Calculated properties

missing O atom with 2 F atoms added, near the boundary of amorphous Al2O3 on amorphous InGaZnO4, 0.4 Å into the a-Al2O3 from interface 2 by HISS (remark: one site in one model; includes a wider rearrangement of the stack; not checked against measurements) -> binding energy (positive if bound) relative to 2 free F atoms (charge 0 before and after) 10.96 eV
OBO/Ru(0001) adsorption system by rev-vdW-DF2 (remark: this method missed its lab check) -> formation energy (against H2O(g), BH3(g) and H2(g)) -2.87 eV
amorphous mixed oxide of indium, gallium and zinc in the atomic proportions 1:3:2, Ga atom (bonded to 4 O at 1.82 to 1.86 Å) (the lower in coupling of 2 such), defect-free quenched configuration #2 by r2SCAN (remark: such values missed their lab check; a learned potential made the glass) -> quadrupole coupling C_Q of ⁷¹Ga -13.3 MHz, field-gradient asymmetry η 0.43
amorphous HfO2 film on amorphous InGaZnO4, O atom (bonded to 1 Ga at 1.84 Å and 2 In at 2.12 to 2.17 Å; 5.5 Å from the defect's centre; 3.4 Å into the amorphous InGaZnO4 from the interface) at an O vacancy (charge 0; 6.5 Å into the amorphous InGaZnO4 from the interface) in a stack by HSE06 (remark: one small model of the interface) -> intrinsic-atomic-orbital (IAO) charge of O (ground state) -0.84 e
bare Mo(110), reaction Hf(NMe2)4 → C8H23HfN4* + H* (by C-H scission; Hf(NMe2)4 = tetrakis(dimethylamido)hafnium) at a full inhibitor layer of butanethiol (bound by BuSH → C4H9S* + ½ H2; 5.9 per nm²), less one molecule per cell,, 1.54 nm² cell, gas at 10 Pa by transition-state theory on optB88-vdW//r2SCAN+rVV10 (remark: not checked against measurements; a higher saddle may lie on the way; a product has no bond to the surface, and might desorb; an unconfirmed saddle; with estimated vibrations) -> log10 of the net rate per site in s⁻¹, ignoring competing reactions (150 °C) -25.5, log10 of the net rate per site in s⁻¹, ignoring competing reactions (250 °C) -21.8, log10 of the net rate per site in s⁻¹, ignoring competing reactions (350 °C) -19.3
rearranged form of fluorinated β-Ga2O3(010), with terminal F and bridging F, after replacing 2.2 O per nm² by 2 F each, reaction O(surface) + F2(g) → 2 F(surface) + 1/2 O2(g), 1.37 nm² supercell by rev-vdW-DF2//r2SCAN+rVV10 (remark: not checked against measurements; a rebuilt layer, which a real surface needn't reach) -> mean reaction energy (from zero up to this coverage) -3.78 eV
ScPt2Si (Cmcm), axes a < c < b by r2SCAN + Boltzmann transport with electron-phonon scattering (remark: this method missed its lab check on Hall coefficients for a constant mean free path; so anisotropic that a polycrystal's value can lie far from the mean) -> ordinary weak-field Hall coefficient at 295 K (negative if electron-like) (field along a) 1.54 ×10⁻¹⁰ m³/C, ordinary weak-field Hall coefficient at 295 K (negative if electron-like) (field along b) 4.32 ×10⁻¹⁰ m³/C, ordinary weak-field Hall coefficient at 295 K (negative if electron-like) (field along c) 4.24 ×10⁻¹⁰ m³/C, ordinary weak-field Hall coefficient at 295 K (negative if electron-like) (averaged over directions) 3.37 ×10⁻¹⁰ m³/C, phonon-limited Hall mobility at 295 K (from the means over directions) 11 cm²/(V s)
InGaZnO4 (amorphous, low density, 5.24 g/cm³), O atom (bonded to 3 Ga at 1.85 to 1.91 Å), defect-free quenched configuration #1 by r2SCAN (remark: such values missed their lab check; a learned potential made the glass) -> quadrupole coupling C_Q of ¹⁷O 4.99 MHz, field-gradient asymmetry η 0.65
gas-phase reaction MoCl4(NCMe)2 + H2 → MoHCl3(NCMe)2 + HCl, NCMe: acetonitrile by PBE0-D3(BJ) -> magnitude of the transition state's imaginary frequency 96 cm-1, H-H distance in the transition state (breaking bond) 1.177 Å, Mo-Cl distance in the transition state (breaking bond) 2.941 Å, Cl-H distance in the transition state (forming bond) 1.397 Å, Mo-H distance in the transition state (forming bond) 1.717 Å
diamond cubic Si (Fd-3m), B on Si's site next to Pt on Si's site, charge +1, atom: Si with 1 Pt at 2.38 Å and 3 Si at 2.38 to 2.39 Å, 2.4 Å from the defect by PBEsol ΔSCF on r2SCAN geometries (remark: such values missed their lab check; one k-point can split like atoms by about 0.3 eV; the frozen core may make Si's shifts 10 to 20% too large; less sure, as charge may have moved towards the hole) -> core-level Si 2p binding-energy shift (relative to the perfect crystal) 0.55 eV
amorphous mixed oxide of indium, gallium and zinc in the atomic proportions 2:2:1, Ga atom (bonded to 4 O; 3.27 Å from the defect) at interstitial H (charge +1; as a hydroxyl; nearest metals Ga at 2.4 Å, In at 2.6 Å, In at 2.7 Å, In at 3.0 Å and Ga at 3.3 Å) by LAK on r2SCAN geometries (remark: such values missed their lab check; a learned potential made the glass; includes a lasting rearrangement of the glass) -> quadrupole coupling C_Q of ⁷¹Ga 14.5 MHz
monoclinic HfO2 (P2_1/c, No. 14), carbon substitutional on oxygen paired with a carbon substitutional on oxygen (CO–CO), charge -1, spin 1/2, on the O site with 4 Hf at a mean 2.20 Å and the O site with 3 Hf at a mean 2.08 Å, about C1 symmetry, nucleus: Hf with 6 O at 2.10 to 2.20 Å and 1 C at 2.35 Å, 2.93 Å from the atom with the most spin by r2SCAN on HSE06 geometries -> net spin on the atom (in its Voronoi cell) 0.060 electrons